Relaxed structures from a DFT study of these cases:
- As on Si's site with added H near the interface of HfO2/SiO2 on Si0.75Ge0.25(001) strained to Si
- As on Si's site near the interface of HfO2/SiO2 on Si0.75Ge0.25(001) strained to Si

They can include metastable forms and reference structures, such as a clean host or a free molecule. Learned potentials proposed many of the starting structures, and made any amorphous part.

A periodic cell (AsGe22H5Hf33O130Si99, charge +2), relaxed in r2SCAN:
290
Lattice="10.8885 0 0 0 10.8885 0 1.0626 -0.3853 38.1647" pbc="T T T"
O 2.837 2.788 0.12
Si 4.043 3.886 0.189
O 8.313 8.153 0.167
Si 9.476 9.289 0.166
Si 4.075 9.412 0.247
Si 1.586 1.77 0.302
Si 1.998 7.069 0.256
Si 7.501 1.819 0.449
Si 7.207 6.991 0.372
Si 9.148 3.592 0.452
Ge 2.828 0.075 1.537
Si 0.249 8.16 1.484
Si 8.514 0.074 1.621
Si 5.68 2.802 1.589
Si 3.066 5.526 1.63
Ge 5.589 8.202 1.623
Ge 8.308 5.397 1.73
Ge 0.056 2.775 1.766
Si 4.296 1.405 2.905
Si 9.812 6.81 2.927
Ge 7.022 9.635 2.942
Ge 1.555 4.231 2.97
Si 1.514 9.542 2.953
Si 6.907 4.111 3.118
Si 4.329 6.828 3.09
Si 9.757 1.311 3.163
Ge 8.405 8.178 4.348
Si 5.614 0.072 4.362
Si 8.33 2.73 4.418
Ge 2.929 2.754 4.36
Si 0.188 5.52 4.43
Si 2.906 8.223 4.361
Si 0.253 -0.028 4.464
Si 5.644 5.496 4.506
Si 6.977 1.38 5.748
Si 1.56 6.869 5.732
Si 4.283 9.583 5.735
Si 1.576 1.385 5.793
Si 4.258 4.125 5.771
Si 9.713 4.108 5.754
Si 7.035 6.852 5.81
Si 9.741 9.537 5.768
Si 11.062 2.743 7.145
Si 5.659 8.249 7.142
Ge 8.354 0.015 7.16
Si 2.965 0.058 7.16
Ge 5.608 2.732 7.152
Ge 2.894 5.498 7.162
Si 8.403 5.484 7.165
Ge 11.066 8.161 7.18
Si 9.729 1.38 8.547
Si 1.497 4.116 8.507
Ge 6.997 4.134 8.53
Si 4.313 6.881 8.487
Ge 1.573 9.585 8.531
Si 4.285 1.384 8.579
Si 9.712 6.807 8.591
Si 7.005 9.554 8.581
Si 2.889 2.8 9.844
Si 11.049 0.002 9.943
Si 5.631 5.546 9.879
Si 5.672 0.045 9.966
Ge 8.336 2.713 9.994
Si 11.083 5.454 9.953
Ge 2.956 8.188 9.966
Si 8.366 8.185 9.961
Si 1.577 1.394 11.153
Si 4.202 4.237 11.166
Si 9.719 4.105 11.299
Si 1.556 6.807 11.322
Si 6.985 6.825 11.29
Si 4.384 9.541 11.303
Si 7.073 1.257 11.436
Si 9.742 9.497 11.366
H 5.076 3.349 11.972
Ge 2.992 0.1 12.559
Ge 11.071 2.64 12.592
Ge 8.328 5.447 12.719
Si 2.971 5.533 12.674
Si 11.112 8.146 12.714
Si 8.4 -0.094 12.843
Ge 5.69 8.168 12.79
As 6.373 2.013 13.583
Ge 1.605 4.064 13.879
Si 1.67 9.561 13.903
Si 9.787 1.302 14.102
Si 9.762 6.796 14.118
Si 4.291 1.196 14.245
Si 4.225 6.861 14.18
Si 7.1 4.118 14.307
Ge 7.036 9.486 14.39
Si 0.57 0.155 15.334
Si 2.658 2.513 15.285
Si 11.021 5.212 15.302
Si 8.844 2.987 15.446
Si 3.225 8.663 15.417
Si 5.817 5.738 15.506
Si 5.024 10.26 15.54
O 1.588 1.368 15.738
Si 8.262 7.795 15.669
O 10.015 4.05 15.914
O 7.054 6.726 15.895
H 0.928 5.884 16.35
O 3.043 3.339 16.608
O 8.278 2.174 16.733
O 11.207 10.219 16.721
O 2.407 8.534 16.849
O 5.077 5.415 16.906
H 5.305 10.648 16.951
O 8.897 8.053 17.147
Si 1.263 9.325 17.729
O 6.511 3.571 17.975
O 10.052 5.898 18.148
Si 7.878 2.723 18.216
Si 2.598 3.368 18.177
O 1.085 3.978 18.286
Si 5.332 4.634 18.306
Si 9.77 7.474 18.411
O 11.184 8.255 18.44
O 2.686 1.867 18.728
O 9.236 3.478 18.716
O 3.858 4.175 18.828
O 2 10.239 18.828
Si 10.517 4.499 18.861
O 7.398 1.53 19.159
O 5.979 5.555 19.457
Si 2.081 0.73 19.698
O 8.964 7.696 19.813
O 0.574 1.239 20.038
O 6.658 10.064 20.139
Si 7.522 0.536 20.426
O 10.738 4.787 20.415
O 9.125 0.262 20.553
O 2.945 0.549 21.036
Si 6.395 5.182 20.988
Si 10.384 1.019 21.203
O 7.835 4.516 21.241
Si 9.185 7.98 21.408
Hf 5.992 8.801 21.489
O 5.285 4.149 21.595
O 6.39 6.659 21.672
O 10.37 8.94 21.713
O 7.089 1.187 21.826
O 3.249 5.74 21.817
O 10.034 2.411 22.035
Hf 9.711 4.453 22.016
O 4.142 8.214 22.024
O 7.854 8.576 22.232
O 2.857 3.12 22.317
O 9.315 6.575 22.262
O 1.545 7.682 22.298
Si 3.886 4.35 22.351
O 11.02 0.263 22.488
Si 3.008 7.17 22.521
O 5.371 10.277 22.742
Hf 3.156 1.018 22.958
O 11.291 4.804 23.31
Hf 0.686 9.216 23.273
O 2.573 9.94 23.444
Hf 7.574 6.636 23.512
Hf 6.576 0.834 23.713
O 4.905 1.952 23.751
O 1.584 1.797 23.882
O 3.833 4.586 24.007
O 6.465 5.001 23.975
Hf 10.429 1.522 24.112
O 8.856 4.852 24.111
O 8.406 1.977 24.162
O 3.339 7.195 24.198
O 5.868 7.61 24.197
Hf 1.842 3.812 24.333
Hf 4.424 9.182 24.291
O 11.458 7.813 24.81
Hf 10.426 6.02 24.897
O 10.628 10.587 24.887
O 8.729 7.446 24.955
Hf 5.029 5.911 25.139
O 6.21 10.131 25.056
O 3.706 0.325 25.207
Hf 7.497 3.595 25.17
O 10.994 3.057 25.411
O 1.374 5.464 25.629
O 6.58 1.656 25.713
Hf 4.538 2.191 25.883
O 2.71 2.995 26.056
O 5.58 4 26.085
Hf 2.146 7.304 26.163
O 3.705 8.759 26.188
O 6.693 6.257 26.475
O 3.752 6.011 26.664
O 8.593 9.756 26.682
O 9.782 5.977 26.769
Hf 6.809 -0.265 26.92
Hf 8.288 7.574 26.946
Hf 10.511 10.408 26.939
O 1.443 0.763 27.005
O 1.267 9.104 27.02
O 7.987 3.742 27.064
Hf 3.007 10.463 27.054
O 9.913 1.44 27.185
Hf 0.925 2.702 27.306
O 4.679 0.874 27.509
O 6.49 8.791 27.714
Hf 6.497 4.901 28.043
O 1.927 6.884 28.225
O 9.962 7.926 28.18
O 7.255 1.112 28.354
O 10.379 3.895 28.362
Hf 8.864 2.478 28.527
O 2.229 3.772 28.475
O 4.891 3.646 28.603
Hf 3.364 5.455 28.64
O 8.011 6.153 28.706
Hf 9.943 5.837 28.901
O 5.21 6.367 29.004
O 2.757 9.699 29.013
O 10.607 10.318 29.027
Hf 0.823 8.497 29.123
Hf 5.584 1.862 29.349
O 0.911 1.848 29.508
Hf 5.757 8.305 29.539
O 7.282 3.45 29.557
O 5.391 10.453 29.806
O 3.719 1.485 30.06
Hf 2.345 2.948 30.348
O 11.053 6.925 30.276
O 9.259 1.863 30.432
O 2.891 5.099 30.535
O 7.374 8.188 30.522
Hf 10.884 0.473 30.732
Hf 3.589 10.338 30.662
O 9.519 4.647 30.895
O 4.389 8.445 31.045
O 0.917 9.347 31.037
O 5.843 2.477 31.392
Hf 7.914 3.222 31.535
O 1.935 0.841 31.761
O 1.044 3.673 31.806
Si 10.564 4.488 32.104
Si 7.696 8.394 32.089
O 3.489 3.365 32.225
O 7.063 4.909 32.227
Hf 11.147 7.849 32.268
O 9.87 0.074 32.434
O 2.376 7.198 32.417
O 9.155 7.836 32.376
O 7.441 9.942 32.465
Hf 2.497 5.17 32.592
Si 4.819 2.584 32.656
O 7.798 1.7 32.806
O 11.217 5.797 32.779
O 6.484 7.577 32.907
O 3.209 9.824 32.86
Si 8.395 0.232 33.065
Si 2.74 0.46 33.14
O 4.249 1.113 33.071
O 4.708 5.926 33.094
Hf 4.044 7.937 33.092
O 9.748 3.57 33.213
Si 6.357 5.924 33.226
O 5.429 3.313 33.992
O 11.203 8.7 34.078
O 1.916 0.767 34.466
O 2.414 5.168 34.573
O 8.251 0.044 34.699
O 7.17 5.827 34.651
Si 9.965 3.422 34.858
O 3.408 7.592 34.976
O 11.49 2.877 35.225
O 8.784 2.495 35.436
O 9.626 4.897 35.426
O 9.253 7.458 35.41
O 3.475 2.536 35.507
Si 5.1 2.79 35.503
Si 10.757 8.119 35.494
Si 1.941 1.959 35.562
Si 8.479 6.047 35.584
Si 2.428 6.43 35.569
Si 7.791 1.228 35.685
O 6.18 1.564 35.677
O 11.817 6.97 35.912
O 5.43 3.793 36.766
O 10.8 9.21 36.752
O 1.839 1.277 37.045
O 2.847 5.852 37.054
O 7.865 5.978 37.104
O 8.101 0.755 37.206
H 5.787 9.604 37.211
H 10.746 3.676 37.329
O 4.025 7.922 37.975

A periodic cell (AsGe22H5Hf33O130Si99, charge +2), relaxed in r2SCAN:
290
Lattice="10.8885 0 0 0 10.8885 0 1.0626 -0.3853 38.1647" pbc="T T T"
O 2.849 2.769 0.112
Si 4.057 3.865 0.208
O 8.315 8.141 0.16
Si 9.485 9.271 0.186
Si 1.598 1.75 0.312
Si 2.006 7.054 0.272
Si 4.079 9.391 0.256
Si 7.212 6.978 0.386
Si 7.513 1.803 0.464
Si 9.154 3.572 0.465
Ge 2.835 0.056 1.519
Si 0.254 8.136 1.482
Si 8.526 0.056 1.619
Si 5.689 2.775 1.593
Si 3.082 5.509 1.624
Ge 5.592 8.179 1.611
Ge 8.312 5.384 1.715
Ge 0.07 2.751 1.751
Si 4.303 1.371 2.913
Si 9.817 6.785 2.937
Si 1.531 9.52 2.947
Ge 7.024 9.616 2.942
Ge 1.563 4.212 2.97
Si 6.928 4.09 3.117
Si 4.343 6.809 3.093
Si 9.773 1.293 3.161
Ge 2.935 2.733 4.325
Si 2.919 8.2 4.349
Ge 8.406 8.156 4.314
Si 5.617 0.037 4.351
Si 8.354 2.712 4.409
Si 0.209 5.504 4.411
Si 0.269 10.839 4.446
Si 5.662 5.475 4.492
Si 6.984 1.36 5.726
Si 4.269 4.096 5.747
Si 1.575 6.848 5.728
Si 9.752 9.506 5.74
Si 1.597 1.364 5.778
Si 9.745 4.094 5.756
Si 7.049 6.836 5.801
Si 4.292 9.545 5.75
Si 2.969 0.038 7.144
Ge 8.36 -0.017 7.096
Si 0.215 2.727 7.135
Ge 5.613 2.705 7.111
Ge 2.927 5.477 7.12
Si 8.421 5.476 7.14
Ge 11.079 8.142 7.142
Si 5.663 8.193 7.15
Si 9.745 1.339 8.483
Si 1.571 4.1 8.506
Ge 6.991 4.128 8.491
Si 4.312 6.816 8.523
Si 7.02 9.536 8.542
Ge 1.571 9.561 8.519
Si 4.3 1.366 8.56
Si 9.723 6.804 8.57
Si 5.677 0.014 9.916
Si 11.038 -0.01 9.895
Ge 8.321 2.665 9.877
Si 2.947 2.769 9.88
Si 5.636 5.459 9.919
Si 11.15 5.483 9.89
Ge 2.961 8.171 9.938
Si 8.38 8.195 9.926
Si 1.592 1.342 11.119
Si 9.922 3.893 11.058
Si 6.949 6.87 11.242
Si 4.258 4.154 11.316
Si 1.572 6.812 11.332
Si 4.387 9.531 11.28
Si 9.694 9.55 11.349
Si 7.033 1.294 11.369
H 9.122 4.649 12.186
Ge 2.978 0.063 12.499
Ge 11.12 2.576 12.566
Si 2.964 5.542 12.733
Si 11.093 8.191 12.68
Si 8.332 -0.042 12.827
As 5.639 2.731 12.772
Ge 5.673 8.19 12.776
Ge 8.106 5.721 12.934
Ge 1.524 4.093 13.893
Si 1.63 9.607 13.89
Si 4.217 1.3 14.118
Si 9.751 1.314 14.082
Si 4.204 6.938 14.212
Si 9.756 6.934 14.168
Si 6.922 4.118 14.285
Ge 7.007 9.531 14.382
Si 0.529 0.177 15.326
Si 2.603 2.55 15.268
Si 10.886 5.219 15.266
Si 8.694 2.937 15.367
Si 3.221 8.789 15.394
Si 5.748 5.8 15.539
Si 5.04 10.424 15.454
O 1.566 1.377 15.724
Si 8.216 7.868 15.706
O 9.768 4.111 15.779
O 7.045 6.74 15.864
H 0.797 5.805 16.358
O 3.036 3.339 16.6
O 8.155 2.162 16.682
O 11.169 10.242 16.712
H 5.299 -0.007 16.847
O 2.438 8.647 16.84
O 5.045 5.483 16.95
O 8.841 8.089 17.186
Si 1.244 9.365 17.723
O 6.446 3.576 17.958
O 10.008 5.908 18.141
Si 7.816 2.725 18.187
Si 2.56 3.382 18.166
O 1.035 3.981 18.232
Si 5.291 4.655 18.329
Si 9.754 7.487 18.418
O 11.183 8.244 18.382
O 9.194 3.479 18.628
O 2.649 1.886 18.726
O 3.806 4.204 18.825
Si 10.471 4.496 18.838
O 1.94 10.271 18.847
O 7.368 1.536 19.147
O 5.962 5.553 19.476
Si 2.049 0.761 19.719
O 8.973 7.718 19.823
O 11.438 1.282 20.062
O 6.645 10.076 20.147
Si 7.5 0.554 20.431
O 10.699 4.751 20.391
O 9.106 0.292 20.554
O 2.927 0.573 21.042
Si 6.394 5.188 21.008
Si 10.36 1.042 21.227
O 7.833 4.516 21.238
Si 9.185 7.998 21.422
Hf 5.985 8.814 21.51
O 5.279 4.157 21.607
O 6.399 6.671 21.677
O 10.375 8.955 21.712
O 7.066 1.21 21.826
O 3.244 5.751 21.821
Hf 9.706 4.466 22.034
O 4.135 8.222 21.999
O 10.014 2.428 22.06
O 7.857 8.594 22.242
O 2.853 3.132 22.328
O 9.312 6.587 22.262
O 1.54 7.693 22.305
Si 3.88 4.364 22.364
O 10.992 0.274 22.503
Si 3.006 7.184 22.523
O 5.359 10.293 22.753
Hf 3.153 1.031 22.974
O 11.292 4.817 23.311
Hf 0.683 9.227 23.285
O 2.569 9.95 23.445
Hf 7.576 6.656 23.527
Hf 6.57 0.849 23.725
O 4.899 1.967 23.765
O 1.577 1.803 23.887
O 3.827 4.605 24.016
O 6.465 5.019 23.974
Hf 10.423 1.528 24.141
O 8.856 4.863 24.113
O 8.399 1.981 24.171
O 3.343 7.217 24.197
O 5.868 7.632 24.193
Hf 1.838 3.821 24.344
Hf 4.418 9.203 24.311
O 11.46 7.821 24.817
Hf 10.426 6.029 24.91
O 10.632 10.589 24.9
O 8.735 7.458 24.965
Hf 5.03 5.926 25.144
O 6.21 10.145 25.063
O 3.704 0.331 25.213
Hf 7.491 3.606 25.177
O 10.993 3.072 25.42
O 1.377 5.474 25.634
O 6.576 1.668 25.721
Hf 4.537 2.199 25.903
O 2.708 3.001 26.06
O 5.578 4.012 26.08
Hf 2.148 7.311 26.176
O 3.708 8.768 26.201
O 6.698 6.262 26.473
O 3.754 6.022 26.667
O 8.592 9.763 26.692
O 9.786 5.984 26.779
Hf 6.805 -0.261 26.935
O 1.444 0.768 27.01
Hf 8.29 7.583 26.961
O 1.269 9.109 27.032
Hf 10.51 10.411 26.956
O 7.988 3.749 27.066
Hf 3.005 10.467 27.075
O 9.914 1.446 27.185
Hf 0.928 2.707 27.323
O 4.683 0.87 27.515
O 6.492 8.791 27.72
Hf 6.501 4.906 28.049
O 1.934 6.891 28.233
O 9.962 7.934 28.191
O 7.26 1.118 28.358
O 10.38 3.901 28.367
Hf 8.867 2.483 28.537
O 2.235 3.776 28.48
O 4.899 3.641 28.591
Hf 3.366 5.46 28.65
O 8.011 6.162 28.709
Hf 9.944 5.841 28.918
O 5.215 6.367 29.006
O 2.756 9.709 29.028
O 10.61 10.324 29.036
Hf 0.824 8.501 29.14
Hf 5.592 1.868 29.362
O 0.915 1.854 29.507
O 7.288 3.459 29.561
Hf 5.762 8.305 29.552
O 5.401 10.457 29.81
O 3.726 1.49 30.06
O 11.06 6.924 30.281
O 9.266 1.869 30.435
Hf 2.35 2.951 30.359
O 2.903 5.096 30.54
O 7.378 8.184 30.531
Hf 10.89 0.478 30.745
Hf 3.602 10.343 30.675
O 9.525 4.654 30.898
O 4.394 8.447 31.048
O 0.91 9.349 31.048
O 5.846 2.487 31.396
Hf 7.92 3.228 31.549
O 1.941 0.844 31.761
O 1.047 3.677 31.808
Si 10.568 4.491 32.111
Si 7.701 8.392 32.099
O 3.492 3.364 32.232
O 7.066 4.914 32.23
Hf 11.152 7.852 32.291
O 9.872 0.079 32.438
O 2.382 7.198 32.42
O 9.161 7.834 32.38
O 7.447 9.942 32.465
Hf 2.504 5.17 32.607
Si 4.824 2.585 32.666
O 7.797 1.698 32.801
O 11.222 5.798 32.786
O 6.487 7.578 32.915
O 3.208 9.823 32.859
Si 8.397 0.232 33.072
Si 2.744 0.461 33.144
O 4.256 1.106 33.056
O 4.712 5.926 33.099
Hf 4.046 7.936 33.11
O 9.749 3.569 33.213
Si 6.362 5.925 33.238
O 5.435 3.308 34.001
O 11.204 8.701 34.093
O 1.921 0.766 34.467
O 2.421 5.165 34.578
O 8.254 0.042 34.701
O 7.176 5.824 34.657
Si 9.97 3.417 34.865
O 3.409 7.585 34.981
O 11.496 2.872 35.221
O 8.786 2.489 35.431
O 9.631 4.893 35.424
O 9.257 7.453 35.412
O 3.481 2.532 35.502
Si 5.108 2.783 35.518
Si 10.759 8.116 35.512
Si 1.947 1.953 35.573
Si 8.484 6.042 35.598
Si 2.431 6.421 35.586
Si 7.797 1.221 35.697
O 6.185 1.553 35.676
O 11.819 6.96 35.91
O 5.444 3.78 36.779
O 10.81 9.2 36.767
O 1.851 1.264 37.047
O 2.849 5.84 37.063
O 7.87 5.967 37.111
O 8.113 0.749 37.211
H 5.801 9.58 37.222
H 10.739 3.643 37.331
O 4.021 7.91 37.97

A periodic cell (AsGe22H5Hf33O130Si99, charge +1, net moment 1 μB), relaxed in r2SCAN:
290
Lattice="10.8885 0 0 0 10.8885 0 1.0626 -0.3853 38.1647" pbc="T T T"
O 2.832 2.781 0.093
O 8.305 8.15 0.143
Si 4.039 3.878 0.201
Si 9.47 9.286 0.18
Si 1.583 1.764 0.311
Si 1.993 7.068 0.273
Si 4.066 9.406 0.262
Si 7.2 6.991 0.385
Si 7.494 1.818 0.465
Si 9.138 3.589 0.468
Ge 2.82 0.071 1.538
Si 0.24 8.154 1.487
Si 8.508 0.069 1.622
Si 5.67 2.795 1.593
Si 3.065 5.519 1.628
Ge 5.582 8.197 1.625
Ge 8.298 5.399 1.732
Ge 0.055 2.77 1.763
Si 4.287 1.398 2.917
Si 9.804 6.807 2.94
Ge 7.014 9.634 2.95
Ge 1.555 4.225 2.975
Si 1.508 9.536 2.957
Si 6.899 4.106 3.123
Si 4.327 6.818 3.095
Si 9.752 1.307 3.164
Ge 8.397 8.179 4.342
Si 5.607 0.067 4.363
Si 8.325 2.725 4.417
Ge 2.924 2.75 4.36
Si 0.194 5.518 4.422
Si 2.901 8.21 4.356
Si 0.244 -0.033 4.462
Si 5.64 5.489 4.512
Si 9.721 4.105 5.745
Si 1.56 6.861 5.74
Si 4.277 9.567 5.733
Si 1.571 1.376 5.793
Si 6.967 1.38 5.755
Si 4.253 4.117 5.782
Si 7.037 6.851 5.81
Si 9.734 9.532 5.772
Si 2.959 0.043 7.145
Si 11.06 2.738 7.14
Si 8.421 5.49 7.145
Si 5.653 8.236 7.143
Ge 8.347 0.011 7.154
Ge 5.605 2.731 7.162
Ge 2.892 5.491 7.164
Ge 11.065 8.156 7.174
Si 9.722 1.379 8.544
Si 1.483 4.118 8.515
Ge 7.012 4.159 8.51
Si 4.301 6.878 8.503
Ge 1.563 9.58 8.536
Si 4.262 1.369 8.568
Si 9.716 6.808 8.598
Si 6.997 9.55 8.581
Si 2.864 2.779 9.83
Si 11.033 -0.002 9.932
Si 5.641 5.549 9.868
Si 5.658 0.045 9.95
Ge 8.335 2.731 9.968
Si 11.086 5.458 9.957
Ge 2.949 8.184 9.962
Si 8.358 8.184 9.956
H 5.464 2.903 10.457
Si 1.564 1.38 11.146
Si 4.47 3.945 11.107
Si 9.72 4.099 11.299
Si 1.617 6.75 11.336
Si 6.987 6.818 11.292
Si 4.385 9.537 11.299
Si 6.999 1.338 11.41
Si 9.712 9.516 11.367
Ge 2.989 0.094 12.54
Ge 11.074 2.639 12.573
Si 3.103 5.416 12.619
Ge 8.334 5.444 12.713
Si 11.13 8.135 12.692
Si 8.345 -0.048 12.812
Ge 5.688 8.16 12.773
As 5.691 2.674 12.973
Ge 1.631 4.054 13.855
Si 1.671 9.563 13.894
Si 9.79 1.279 14.075
Si 9.772 6.802 14.099
Si 4.287 1.22 14.223
Si 4.232 6.841 14.168
Si 7.071 4.099 14.291
Ge 7.057 9.482 14.361
Si 10.996 5.179 15.246
Si 0.562 0.139 15.322
Si 2.635 2.492 15.273
Si 8.801 2.921 15.39
Si 3.257 8.688 15.382
Si 5.836 5.755 15.493
Si 5.084 10.297 15.49
Si 8.282 7.802 15.649
O 1.562 1.359 15.758
O 9.932 4.039 15.826
O 7.075 6.736 15.905
H 0.879 5.804 16.34
O 3.046 3.316 16.6
O 8.245 2.148 16.711
O 11.202 10.204 16.717
O 2.462 8.584 16.84
O 5.096 5.425 16.901
H 5.332 10.71 16.9
O 8.92 8.061 17.135
Si 1.283 9.327 17.708
O 6.501 3.558 17.983
O 10.048 5.891 18.148
Si 7.872 2.711 18.191
Si 2.6 3.364 18.16
O 1.081 3.963 18.274
Si 5.33 4.636 18.291
Si 9.793 7.474 18.387
O 11.222 8.23 18.415
O 2.692 1.873 18.744
O 9.233 3.465 18.685
O 3.853 4.184 18.814
Si 10.513 4.486 18.84
O 1.986 10.243 18.835
O 7.411 1.522 19.154
O 5.977 5.547 19.456
Si 2.076 0.732 19.696
O 8.995 7.706 19.801
O 0.571 1.248 20.046
O 6.66 10.066 20.143
Si 7.524 0.539 20.425
O 10.729 4.759 20.402
O 9.125 0.258 20.572
O 2.936 0.549 21.042
Si 6.393 5.176 20.983
Si 10.386 1.02 21.21
O 7.833 4.514 21.249
Si 9.194 7.978 21.396
Hf 5.994 8.796 21.484
O 5.283 4.145 21.598
O 6.386 6.654 21.671
O 10.37 8.943 21.728
O 7.084 1.193 21.823
O 3.249 5.742 21.821
O 10.032 2.409 22.048
Hf 9.715 4.453 22.008
O 4.143 8.217 22.031
O 7.857 8.567 22.219
O 2.853 3.124 22.324
O 9.32 6.573 22.253
O 1.545 7.682 22.306
Si 3.886 4.351 22.354
O 11.027 0.265 22.495
Si 3.01 7.172 22.526
O 5.38 10.272 22.742
Hf 3.151 1.02 22.958
O 11.291 4.804 23.311
Hf 0.688 9.219 23.28
O 2.576 9.94 23.45
Hf 7.578 6.633 23.503
Hf 6.576 0.836 23.709
O 4.903 1.951 23.75
O 1.585 1.799 23.889
O 3.834 4.588 24.01
O 6.466 5.001 23.977
Hf 10.43 1.524 24.117
O 8.857 4.854 24.112
O 8.405 1.975 24.166
O 3.342 7.196 24.202
O 5.873 7.61 24.196
Hf 1.842 3.814 24.336
Hf 4.429 9.183 24.291
O 11.458 7.815 24.816
Hf 10.426 6.022 24.898
O 10.628 10.588 24.891
O 8.727 7.445 24.952
Hf 5.033 5.913 25.141
O 6.212 10.134 25.057
O 3.708 0.327 25.211
Hf 7.498 3.597 25.172
O 10.994 3.06 25.415
O 1.375 5.467 25.63
O 6.579 1.659 25.712
Hf 4.538 2.191 25.884
O 2.711 2.996 26.059
O 5.582 4.001 26.086
Hf 2.149 7.305 26.168
O 3.708 8.761 26.19
O 6.693 6.26 26.478
O 3.754 6.013 26.666
O 8.593 9.758 26.683
O 9.782 5.981 26.77
Hf 6.809 -0.26 26.923
Hf 8.289 7.576 26.945
Hf 10.512 10.408 26.945
O 1.445 0.763 27.006
O 1.27 9.107 27.024
O 7.989 3.745 27.064
Hf 3.009 10.463 27.059
O 9.914 1.441 27.188
Hf 0.928 2.703 27.313
O 4.682 0.875 27.51
O 6.488 8.797 27.716
Hf 6.5 4.904 28.047
O 1.933 6.889 28.228
O 9.964 7.932 28.179
O 7.257 1.118 28.354
O 10.38 3.899 28.361
Hf 8.866 2.482 28.532
O 2.231 3.775 28.477
O 4.894 3.651 28.604
Hf 3.368 5.457 28.646
O 8.013 6.159 28.706
Hf 9.945 5.841 28.906
O 5.213 6.371 29.006
O 2.758 9.706 29.019
O 10.608 10.321 29.03
Hf 0.824 8.5 29.13
Hf 5.586 1.867 29.356
O 0.911 1.852 29.504
Hf 5.755 8.31 29.543
O 7.285 3.456 29.558
O 5.396 10.464 29.811
O 3.718 1.492 30.055
O 11.056 6.926 30.274
O 9.264 1.869 30.432
Hf 2.344 2.953 30.353
O 2.893 5.1 30.536
O 7.372 8.19 30.523
Hf 10.885 0.477 30.738
Hf 3.593 10.346 30.669
O 9.521 4.655 30.89
O 4.389 8.453 31.044
O 0.911 9.35 31.041
O 5.839 2.489 31.392
Hf 7.914 3.23 31.543
O 1.934 0.846 31.757
O 1.04 3.677 31.805
Si 10.561 4.493 32.105
Si 7.695 8.394 32.091
O 3.485 3.367 32.226
O 7.059 4.916 32.224
Hf 11.147 7.855 32.283
O 9.867 0.079 32.433
O 2.375 7.201 32.414
O 9.155 7.833 32.367
O 7.443 9.942 32.464
Hf 2.496 5.173 32.603
Si 4.817 2.588 32.661
O 7.792 1.697 32.791
O 11.216 5.801 32.778
O 6.482 7.58 32.907
O 3.202 9.827 32.856
Si 8.392 0.234 33.069
Si 2.736 0.464 33.141
O 4.248 1.11 33.052
O 4.706 5.93 33.092
Hf 4.04 7.94 33.104
O 9.739 3.575 33.207
Si 6.355 5.927 33.232
O 5.426 3.315 33.994
O 11.191 8.709 34.082
O 1.91 0.771 34.461
O 2.416 5.175 34.573
O 8.245 0.05 34.697
O 7.166 5.828 34.651
Si 9.958 3.425 34.861
O 3.4 7.594 34.972
O 11.485 2.878 35.211
O 8.771 2.498 35.418
O 9.621 4.903 35.415
O 9.244 7.461 35.399
O 3.469 2.538 35.487
Si 5.095 2.792 35.512
Si 10.746 8.126 35.504
Si 1.936 1.959 35.568
Si 8.473 6.05 35.596
Si 2.421 6.432 35.582
Si 7.785 1.23 35.694
O 6.173 1.56 35.665
O 11.806 6.967 35.893
O 5.428 3.791 36.768
O 10.797 9.209 36.756
O 1.837 1.274 37.041
O 2.835 5.857 37.059
O 7.861 5.978 37.107
O 8.101 0.764 37.206
H 5.779 9.596 37.223
H 10.715 3.66 37.329
O 4.015 7.919 37.969
